Calculations on CoCl on Si-terminated CoSi2(111) with 8.1 Cl atoms per nm² preadsorbed (in-plane cell area 1.12 nm²) with r²SCAN+rVV10//rev-vdW-DF2 (remark: the same calculation in rev-vdW-DF2 missed its lab check on clean surfaces; the layer rearranges into a higher form than its reference, and a lower one may exist) yield a formation energy, ΔE_form, using solid Co, HCl gas and H2 gas as references of 1.18 eV and a shift in adsorption energy vs. the clean surface (positive if weaker) of 2.23 eV. With PBEsol ΔSCF on r²SCAN+rVV10 geometries, we obtain for a Cl atom (bonded to Si; accepting an H bond from O; one of 3 alike) of intact adsorbed SiCl4 on am-HfO2 with a surface OH concentration of 6.7 per nm² (adsorption density 0.84 nm⁻²) (remark: its lab check passed, but had no case like this; one small patch, and a learned potential made the glass; at best metastable, as a reacted form is lower) a Cl 2p3/2 core-electron binding energy (CEBE) from the adsorbate-free substrate's vacuum level on a scale anchored to one measured line of 202.95 eV. Calculations on the reaction EtSH → SEt* + H* (by S-H scission, opening one of the surface's Si-O bonds; EtSH = ethanethiol) on methyl-terminated amorphous SiO2 with residual OH (2.8 Si-CH3 and 1.4 OH per nm²), a model of SiOCH (A = 1.45 nm² per cell) with r²SCAN+rVV10 (remark: one patch of a glass that a learned potential made; the slab may have a lower form) yield a dTS(H–O) of the bond formed in the reaction of 1.29 Å, a dTS(S–Si) of the bond formed in the reaction of 2.30 Å, a dTS(S–H) of the bond cleaved in the reaction of 1.57 Å, a dTS(O–Si) of the bond cleaved in the reaction of 1.84 Å and a lower bound for the imaginary normal-mode frequency of the first-order saddle point of 1140 1/cm. Calculations on the complexation of aqueous Hf(OH)4(H2O)2 by C6H6O2 to form Hf(C6H4O2)(OH)2(H2O)2 plus 2 H2O (ligand, in any protonation state: catecholate) with ωB97M-V/C-PCM//B3LYP-D4 with no outer waters (remark: not checked against measurements, and ωB97M-V/SMD's mean absolute error on binding constants is 8.1 log units) yield a log10(Keq) at T = 25 °C of 4.7. Calculations on the Si-O bond-breaking step for hydrogen silsesquioxane (cluster model SiH(OH)2-OSiH3) reacting with HF in water (3 additional explicit water molecules, 1 M etchant, associative mechanism) with B3LYP-D4/C-PCM (remark: this method missed its lab check) yield a ΔG at 25 °C from the lower to the upper of the two points defining the ωB97M-V barrier of 56.3 kJ mol⁻¹. With RPBE//r²SCAN+rVV10, we obtain for the etch step (*Cl)(*O)2ZnCl → the surface without it + ZnCl2(g) (ZnCl2 leaving; once the site has reacted with 2 HCl) on bare a-InGaZnO4 slab (surface area of 1.16 nm² per cell) (remark: not checked against measurements; one patch of a glass that a learned potential made; the products lie above the transition state; the saddle covers only part of the step) a barrier height of 0.15 eV. With harmonic transition-state theory on RPBE//rev-vdW-DF2, we obtain for the H-transfer step from adsorbed SiH2I2 to the Cu(111) surface, SiH2I2* → SiHI2* + H* (remark: the barrier may be far too high, as the path may not begin at the reactant's lowest pose; it probably has a faster way to split; only an estimate, as no saddle converged; a reactant or product has no intact minimum) a log10 of the fraction of gas-phase collisions with the surface that lead to reaction at 300 °C of -3.0. With harmonic transition-state theory on RPBE//rev-vdW-DF2, we obtain for the reaction SiF3I* → SiF3* + I* on Si-terminated TaSi2(10-12) (remark: the reactant is unbound in this method, so this means little) a base-10 logarithm of the forward reaction rate constant in s⁻¹ at 200 °C of 6.7, a base-10 logarithm of the forward reaction rate constant in s⁻¹ at 300 °C of 7.7 and a base-10 logarithm of the forward reaction rate constant in s⁻¹ at 400 °C of 8.4. Calculations on interstitial H near the SiO2/Al0.25Ga0.75N interfaces on both polar faces (4.8 Å into the Al0.25Ga0.75N from interface 2, the N face, (000-1), of Al0.25Ga0.75N against SiO2, bonded to 1 N at charge +1, bonded to 2 Al + 1 Ga at charge -1) with HISS (remark: one site in one model; the same calculation in HSE06 missed its lab check) yield a (+1/-1) charge transition level above the VBM of Al0.25Ga0.75N of 3.40 eV. With PBE0-D3(BJ)//ωB97X-D3(BJ), we obtain for the reactant complex of the gas-phase reaction HfCpCl3 + Si(NH2)4 → Hf(NH2)CpCl2 + SiCl(NH2)3 (singlet; second reactant: a molecular model of an amino group; surface modeled: silicon nitride) (remark: not checked against measurements) a relative enthalpy ΔH at 298 K (isolated reactants taken as zero) of -123.0 kJ mol⁻¹. With PBEsol, we obtain for Al-doped, O-deficient tetragonal HfO2 (P42/nmc) with Al on 6.25% of cation sites and compensating vacancies on 1.56% of O sites (εxx = εyy = -3% referred to the polar phase's (001) plane, this phase's own lowest-energy orientation, one SQS realization, Hf30Al2O63) (remark: not checked against measurements; the tetragonal cell is distorted, and is tetragonal only on average) a mean high-frequency relative permittivity of 5.02. Calculations on an N atom (in C6H18N3Zr; bonded to 2 C and Zr, and to Zn of the surface; one of 2 alike) of the adsorbed product of the step O-H* + Zr(NMe2)4 → O-Zr(NMe2)3* + HNMe2 on hydroxylated wurtzite ZnO(0001) surface with 5.6 OH per nm² in bridge sites (adsorption density 0.92 nm⁻²) with PBEsol ΔSCF on r²SCAN+rVV10 geometries (remark: its lab check passed, but had no case like this; the slab has an unscreened polarization field; the slab's own field lowers the top's lines by roughly 0.2 eV against the substrate's; the product may have lower forms) yield a N 1s core-electron binding energy (CEBE) from the adsorbate-free substrate's vacuum level on a scale anchored to one measured line of 401.11 eV. With r²SCAN on r²SCAN+rVV10 geometries, we obtain for a C atom (bonded to 3 H and O) of intact adsorbed MeOH on bare Ge(100), with buckled dimers (p(2×2)) (coverage 0.78 per nm²) a Bader charge on C in the ground state of 0.40 e. With ωB97M-V/SMD//B3LYP-D4, we obtain for the aqueous cleavage of the Si-N bond of Si(NHSiH3)2(OH)-NHSiH3 (a cluster model of silicon nitride) by NH2OH (by its O) (extra explicit waters: 3, etchant: 1 M, mechanism: associative, path: alternative to the lowest found) (remark: this method missed its lab check; ωB97M-V's Si-N barriers are far below those from measured etch rates) a largest free energy barrier at 25 °C measured from the reactants or any preceding minimum of 68.8 kJ mol⁻¹. With HSE06 on r²SCAN geometries, we obtain for an O atom (bonded to 4 Zn at 1.92 to 2.14 Å) in amorphous oxide with a metal composition of In:Ga:Zn = 1:3:6 (quenched sample no. 4, free of defects) (remark: such values missed their lab check; a learned potential made the glass) a ¹⁷O quadrupole coupling constant (C_Q) of -1.39 MHz. With RPBE//rev-vdW-DF2, we obtain for the reaction AlH2(N(CH3)2)* → AlH2* + N(CH3)2* on Al/Rh-terminated RhAl(110) (remark: this method puts whole depositions too far uphill) a surface reaction energy ΔE, each adsorbate in its own cell of 1.15 eV. Calculations on In at the Al position (In(Al)) in zinc-blende AlP with r²SCAN with HSE06 band edges yield a stable dopant charge state q (the only one) of 0.00 e. Calculations on an N atom (in C8H24N4Ta; bonded to 2 C and Ta; N-C 1.44 to 1.45 Å, N-Ta 2.03 Å) of reacted Ta(NMe2)5 (split into C8H24N4Ta (on Si and Ti) and C2H6N (on Ti)) on clean C54-TiSi2(001) slab (adsorption density 0.64 nm⁻²) with r²SCAN+rVV10 (remark: the thin slab distorts; the surface is metastable, as it has a lower form; other products may be lower) yield a vertical position with respect to the top non-H surface atom prior to adsorption of 3.8 Å. Calculations on a Hf atom (bonded to 1 H at 1.96 Å and 6 O at 2.00 to 2.42 Å; bonded to the added H; 0.4 Å into the amorphous HfO2 from the interface) at interstitial H (charge -1; 0.9 Å into the amorphous SiO2 from the interface) in a stack of amorphous HfO2 film on amorphous SiO2 with HSE06 (remark: one small model of the interface) yield an IAO partial charge on Hf in the ground state of 1.47 e. With a collision-limit estimate on ωB97M-V//PBE0-D3(BJ), we obtain for the gas-phase reaction In(NMe2)2 → In(NMe2) + NMe2 (remark: not checked against measurements; at the collision or kT/h limit) a log10 of an upper bound on the high-pressure rate constant in s⁻¹ at 300 °C of 13.1 and a log10 of an upper bound on the high-pressure rate constant in s⁻¹ at 400 °C of 13.1. Calculations on the gas-phase reaction Ge(NiPr2)4 → Ge(NHiPr)(NiPr2)3 + propene with r²SCAN-D4//PBE0-D3(BJ) (remark: not checked against measurements) yield a 298 K reaction enthalpy of 10.3 kJ mol⁻¹. Calculations on O on As's site in zinc-blende GaAs [F-43m] (charge 0, spin 1/2, about C3v symmetry, nucleus: As with 4 Ga at 2.45 to 2.48 Å, 8.33 Å from the atom with the most spin, mean of 6 alike) with PBEsol on HSE06 geometries (remark: this charge is never the stable one) yield a ⁷⁵As NQCC of 12.3 MHz and a ∫(ρ↑ − ρ↓) dV over the atom's Voronoi cell of 0.004 electrons. Calculations on H interstitial in amorphous In-Ga-Zn-O (In:Ga:Zn = 3:1:1) (simulation cell of 168 atoms, sample ID 2, Fermi level at the conduction band bottom, energies vs. ½H2) with HISS (remark: a learned potential made the glass; not checked against measurements) yield a formation energy of the energetically most favourable site, charge +1 of -1.03 eV and a formation energy E_f at the most favorable site for charge -1, with the -1 state restricted to the hydride of 0.65 eV. With ωB97X-D3(BJ), we obtain for the gas-phase abstraction Rh(cod)Cp + CH3 → Rh(cyclo[CH2CH2CHCHCH2CHCHCH])Cp + CH4 (cod: 1,5-cyclooctadiene) a doublet TS entropy relative to isolated reactants (T = 298 K, p = 1 bar) of -132.8 J/(mol K) and a ZPE(TS) − ΣZPE(isolated reactants) for the doublet path of -3.2 kJ mol⁻¹. Calculations on tricarbonyl(trimethylenemethane)ruthenium adsorbed on a full inhibitor layer of butanal (bound by butanal + H* → C4H9O*; 3.0 per nm²), less one molecule per cell, on hydroxylated m-ZrO2(-111), bridging OH coverage 4.5 nm⁻² (cell footprint 1.33 nm², gas pressure set to 10 Pa) with transition-state theory on ωB97M-V//r²SCAN+rVV10 (remark: not checked against measurements; with estimated vibrations) yield a log10(equilibrium coverage) of the molecularly adsorbed species at 250 °C, as a fraction of sites and with reactions neglected of -4.3. With r²SCAN+rVV10, we obtain for TiCl4 adsorbed on a full inhibitor layer of aniline (bound by aniline → C6H6N* + ½ H2; 4.5 per nm²) on pristine (100) surface of TiN (A = 1.78 nm² per cell) (remark: not checked against measurements; its electronic state is in doubt; the adsorbed precursor has a lower state, perhaps behind a barrier) a molecular adsorption energy, E(surface + molecule) − E(surface) − E(molecule) of -0.43 eV. Calculations on interstitial O in CaF2 [Fm-3m] (with the pure elements as reservoirs) with HSE06 (remark: a lower state may be missing; not checked against measurements) yield a charge-state +2 formation energy (EF at the VB maximum) of 1.31 eV, a charge-state +1 formation energy (EF at the VB maximum) of 1.94 eV and a charge-state 0 formation energy (EF at the VB maximum) of 3.62 eV. With unimolecular rate theory on CCSD(T)//PBE0-D3(BJ), we obtain for gaseous PtO2 (10 Pa diluted in 100 Pa N2) (remark: the same calculation in ωB97M-V missed its lab check on main-group rates) a log10 of the summed rate of all one-step unimolecular decomposition pathways in s⁻¹ at 100 °C of -45.4, a log10 of the summed rate of all one-step unimolecular decomposition pathways in s⁻¹ at 200 °C of -33.6, a log10 of the summed rate of all one-step unimolecular decomposition pathways in s⁻¹ at 300 °C of -25.9 and a log10 of the summed rate of all one-step unimolecular decomposition pathways in s⁻¹ at 400 °C of -20.6. Calculations on a B–O defect pair (B(Si)–O(C)) in 4H-SiC (4H polytype, charge 0, spin 1/2, on the hexagonal site of C and the quasi-cubic site of Si, about Cs symmetry, nucleus: O with 3 Si at 1.83 to 1.85 Å, part of the defect, 2.79 Å from the atom with the most spin) with r²SCAN on HSE06 geometries (remark: in a test radical the isotropic part was over 25% off the all-electron value) yield an isotropic hyperfine interaction with the oxygen-17 nucleus of -89.2 MHz and an anisotropic ¹⁷O hyperfine coupling constant b (A∥ = a + 2b) of -1.39 MHz. Calculations on Re at the Si position (Re(Si)) in β-Si3N4 (total magnetic moment 0 μB for q = -1 and 1 μB for q = -2, metastable configuration at q = -2) with DD-r²SCAN + one-dimensional multiphonon theory with HSE06 coupling (remark: one charge is never the lowest (negative U); from an extrapolated curve; such values missed their lab check badly, and real capture can be far faster) yield an electron capture cross-section σn at 300 K via direct multiphonon emission, defect charge q = -1 before capture of 1.9e-18 cm². Calculations on O interstitial in a stack of monoclinic HfO2(010) between two W(110) electrodes (in the electrode, 2.5 Å from interface 1, 9.4×10¹³ cm⁻²) with LAK (remark: one site in one model; not checked against measurements) yield an E_f at the electrode's EF (O2 molecule reference) of 0.80 eV. Calculations on an inhibitor layer of butanoic acid (bound by nPrCOOH → C4H7O2* + ½ H2) on bare ruthenium(0001) (A = 1.57 nm² per cell) with rev-vdW-DF2//r²SCAN+rVV10 (remark: r2SCAN+rVV10 missed its lab check on layers' densities and losses) yield a stepwise reaction energy per added molecule for a coverage increase from 4.4 to 5.1 molecules/nm² of -1.47 eV, a stepwise reaction energy per added molecule for a coverage increase from 5.1 to 5.7 molecules/nm² of -1.21 eV, a stepwise reaction energy per added molecule for a coverage increase from 5.7 to 6.3 molecules/nm² of -0.96 eV and a stepwise reaction energy per added molecule for a coverage increase from 6.3 to 7 molecules/nm² of 0.99 eV.